DFT-PBEsol predicts that the (101) surface of CaRuP (P4/nmm) (10.4 Å film) has a density of states within about 0.2 eV of the Fermi level of 0.700 states/eV per atom.
DFT-r2SCAN predicts that a rhombohedral C3 Cr2 Ti2(10$\bar{1}$1) slab (No. 166) (10.1 Å thick film) has a magnetic moment of 0.46 μB/atom.
rev-vdW-DF2 gives monoclinic P1 S2 Se3 Y6 (No. 12) a density of states within about 0.4 eV of the Fermi level of 0.381 states/eV per atom.
DFT-r2SCAN predicts that Li2GeF6 (P42/mnm) has a lattice constant a of 4.559 Å and a lattice constant c of 8.757 Å.
SevenNet-l3i5 (machine-learned potential) gives rhombohedral Ba3 La2 O9 Y2 (No. 146) a formation energy of -3.12 eV/atom.
r2SCAN+D3(BJ)-ATM predicts that orthorhombic Au2 Cs1 O2 Rb1 (No. 71) has a mean electronic relative permittivity of 3.771 and a long-wavelength refractive index (mean over directions) of 1.942.
DFT-HSE06 gives Si substituting for As in YPt5As (P4/mmm) (1 in 4) a density of states within about 0.4 eV of the Fermi level of 0.151 states/eV per atom.
DFT-r2SCAN gives the (100) surface of MnPdP (P4/nmm) (9.1 Å film) a work function of 4.42 eV.